First-principles data

α-cristobalite SiO2(101) surface with 4.9 single silanol groups per nm², N atom (in NH2; bonded to 2 H, and to O of the surface; accepting an H bond from O, donating an H bond to O) of reacted NH (turned into NH2 (with H from the slab, on O)), surface concentration Γ = 0.61 nm⁻²; PBEsol ΔSCF on r2SCAN+rVV10 geometries (remark: its lab check passed, but had no case like this; other products may be lower); EB(N 1s) (adsorbate-free surface E_vac = 0, calibrated to one experimental line): 406.80 eV
clean Ru(0001) surface, N atom (in C2H6N; bonded to 2 C, and to 2 Ru of the surface) of the adsorbed product of the step SiMe3(NMe2) → SiMe3* + NMe2*, surface concentration Γ = 0.99 nm⁻²; r2SCAN ΔSCF on r2SCAN+rVV10 geometries (remark: its lab check passed, but had no case like this; the product may have lower forms); N 1s binding energy (referenced to the Fermi level, calibrated to one measured line): 398.38 eV
amorphous HfO2 between TiN(001) electrodes with 5.2 more O per nm², N atom (bonded to 6 Ti at 2.08 to 2.33 Å; 3.0 Å from the defect's centre; 2.1 Å into the electrode from the electrode's outer plane) at O on N's site (4.3 Å into the electrode from the electrode's outer plane) in a stack; r2SCAN ΔSCF (remark: atoms' shifts narrowly missed their lab check; one small model of the interface; the stack has a lower, rebuilt form); N 1s binding energy relative to the Fermi level, calibrated to one measured line: 397.00 eV; shift in the nitrogen 1s binding energy from its average in the interior of the electrode in the structure without the defect: -0.29 eV
(0001) face of beta-Si3N4 bearing 6.0 NH2 and 6.0 NH species per square nanometre, surface N atom (bonded to H and Si, and to Si of the adsorbate; donating an H bond to N; 0.1 Å above the adsorbate-free surface's top heavy atom) beside the adsorbed product of the step N-H* + SiH(NMe2)3 → N-SiH(NMe2)2* + HNMe2, surface concentration Γ = 0.67 nm⁻²; HSE06 ΔSCF on r2SCAN+rVV10 geometries (remark: its lab check passed, but had no case like this; the product may have lower forms); EB(N 1s) (adsorbate-free surface E_vac = 0, calibrated to one experimental line): 401.40 eV; XPS chemical shift of N 1s from the substrate component: 0.97 eV
hydroxylated monoclinic HfO2(-111) surface (2.3 terminal OH/nm², 2.3 bridging OH/nm²), N atom (in C3H9HfNO; bonded to 2 C and Hf) of the adsorbed product of the step (O)2Hf(NEtMe)2* + H2O → (O)2Hf(NEtMe)(OH)* + HNEtMe (earlier: Hf(NEtMe)4 binds at O-H and loses NEtMe as HNEtMe, then the grafted group loses NEtMe as HNEtMe to another O-H), surface concentration Γ = 0.76 nm⁻²; HSE06 ΔSCF on r2SCAN+rVV10 geometries (remark: its lab check passed, but had no case like this; the product may have lower forms); EB(N 1s) (adsorbate-free surface E_vac = 0, calibrated to one experimental line): 402.75 eV
Si(100)-(2×1), with one H on each dimer atom, N atom (in C4H12NSi; bonded to 2 C and Si) of the adsorbed product of the step Si-H* + SiH2(NEt2)2 → Si-SiH2(NEt2)* + HNEt2, coverage 0.85 per nm²; r2SCAN ΔSCF on r2SCAN+rVV10 geometries (remark: its lab check passed, but had no case like this; the product may have lower forms); EB(N 1s) (adsorbate-free surface E_vac = 0, calibrated to one experimental line): 402.80 eV
bare cubic TaN(100), distorted, N atom (in N2; bonded to N) of reacted N2O (split into N2 (on Ta) and O (on Ta)), coverage 0.65 per nm²; RPBE ΔSCF on r2SCAN+rVV10 geometries (remark: its lab check passed, but had no case like this; the thin slab distorts; the surface is metastable, as it has a lower form; the slab is probably too thin, so it may be 0.4 eV off; other products may be lower); N 1s binding energy (referenced to the Fermi level, calibrated to one measured line): 399.02 eV; XPS chemical shift of N 1s from the substrate component: 0.57 eV
bare Mo(110), N atom (bonded to 2 C and Zr, and to Mo of the surface; one of 3 alike) of intact adsorbed Zr(NMe2)4, coverage 0.89 per nm²; PBEsol ΔSCF on r2SCAN+rVV10 geometries (remark: its lab check passed, but had no case like this); N 1s binding energy (referenced to the Fermi level, calibrated to one measured line): 398.78 eV
AlN(10-10), with one F on each top Al and one H on each top N; HSE06 ΔSCF on r2SCAN+rVV10 geometries (remark: its lab check passed, but had no case like this); N 1s core-level binding energy of an interior atom about 6 Å below the surface (relative to vacuum, calibrated against one experimental peak): 403.57 eV
clean (110) surface of RuAl, N atom (bonded to 2 C and Ta; one of 3 alike) of intact adsorbed Ta(NMe2)5, surface concentration Γ = 1.00 nm⁻²; RPBE ΔSCF on r2SCAN+rVV10 geometries (remark: its lab check passed, but had no case like this; at best metastable, as a reacted form is lower); N 1s binding energy (referenced to the Fermi level, calibrated to one measured line): 397.89 eV
bare Si0.5Ge0.5(100) in the p(2×2) buckled-dimer reconstruction, N atom (bonded to 2 C, and to Si of the surface) of intact adsorbed pyridine, surface concentration Γ = 0.82 nm⁻²; HSE06 ΔSCF on r2SCAN+rVV10 geometries (remark: one random arrangement of the alloy; less sure, as electrons probably drifted into a level that the hole pulls down); EB(N 1s) (adsorbate-free surface E_vac = 0, calibrated to one experimental line): 405.48 eV
(111) face of TiN with a full O adlayer, one-third H-capped, occupying the positions of the missing next N layer, N atom (in H5N2, which has no bond to the surface; bonded to 2 H and N; donating an H bond to O) of reacted N2H4 (turned into H5N2 (with H from the slab, with no bond to the surface)), surface concentration Γ = 1.08 nm⁻²; PBEsol ΔSCF on r2SCAN+rVV10 geometries (remark: its lab check passed, but had no case like this; an idealized termination; other products may be lower; the hole is probably overscreened in this small cell; a charge-transfer final state, so the main line may lie higher); N 1s binding energy (referenced to the Fermi level, calibrated to one measured line): 401.31 eV; XPS chemical shift of N 1s from the substrate component: 3.88 eV
bare alpha-Al2O3 (0001), N atom (in C6H18N3Zr; bonded to 2 C and Zr) of reacted ZrCp(NMe2)3 (split into C6H18N3Zr (on Al and O) and C5H5 (on Al)), surface concentration Γ = 0.73 nm⁻²; HSE06 ΔSCF on r2SCAN+rVV10 geometries (remark: its lab check passed, but had no case like this; other products may be lower); EB(N 1s) (adsorbate-free surface E_vac = 0, calibrated to one experimental line): 402.98 eV
bare amorphous InGaZnO4, N atom (bonded to 2 C and Hf) of intact adsorbed HfCp(NMe2)3, coverage 0.86 per nm²; HSE06 ΔSCF on r2SCAN+rVV10 geometries (remark: its lab check passed, but had no case like this; one small patch, and a learned potential made the glass); EB(N 1s) (adsorbate-free surface E_vac = 0, calibrated to one experimental line): 403.30 eV
hydrogen-passivated Ge(100)-2×1 surface with a single H on every dimer atom, N atom (in C9H24HfN3; bonded to 2 C and Hf; one of 3 alike) of the adsorbed product of the step Ge-H* + Hf(NEtMe)4 → Ge-Hf(NEtMe)3* + HNEtMe, surface concentration Γ = 0.78 nm⁻²; r2SCAN ΔSCF on r2SCAN+rVV10 geometries (remark: its lab check passed, but had no case like this; the product may have lower forms); EB(N 1s) (adsorbate-free surface E_vac = 0, calibrated to one experimental line): 402.63 eV
junction of amorphous HfO2 and amorphous SiO2 between TiN(001) slabs with its oxygen content raised by 1.7 atoms per square nanometer, N atom (bonded to 6 Ti at 2.09 to 2.13 Å; 3.0 Å from the defect's centre; 2.1 Å into the electrode from the electrode's outer plane against the amorphous HfO2) at O on N's site (4.2 Å into the electrode from the electrode's outer plane against the amorphous HfO2) in a stack; LAK ΔSCF on r2SCAN geometries (remark: atoms' shifts narrowly missed their lab check; one small model of the interface); N 1s binding energy relative to the Fermi level, calibrated to one measured line: 397.27 eV; shift in the nitrogen 1s binding energy from its average in the interior of the electrode in the structure without the defect: 0.15 eV